Computed values

Within PET-OMat-S (machine-learned potential), CuAgCdSnS$_{2}$Se$_{2}$ [P1, no. 1] is found to have an incompressibility of 52 GPa.
SiPtO$_{4}$ [Cmmm, no. 65] was studied in MACE-MPA-0 (machine-learned potential) (remark: doubtful: the cell is unstable against strain in DFT), where its incompressibility equals 249 GPa.
La$_{2}$Pt$_{2}$O$_{3}$N [Fmmm, no. 69] was studied in MACE-MPA-0 (machine-learned potential) (remark: doubtful: it relaxed to a cell whose proportions differ from the given one's by over 8%), where its incompressibility equals 102 GPa.
Within GGA-PBEsol, NaYW$_{2}$O$_{8}$ [I-4, no. 82] is found to have an incompressibility of 82 GPa.
Within MACE-MPA-0+D3(BJ) (machine-learned potential), InGaAl3P5 [Imm2] is found to have an incompressibility of 92 GPa.
BiAsTe3 [P21/m] was studied in GGA-PBEsol, where its incompressibility equals 28 GPa.
Y$_{2}$Cl$_{2}$IBr$_{3}$ [P1, no. 1] was studied in rVV10, where its incompressibility equals 12 GPa.
Within DFT-LDA, AsSeBr [P2$_{1}$/m, no. 11] is found to have an incompressibility of 29 GPa.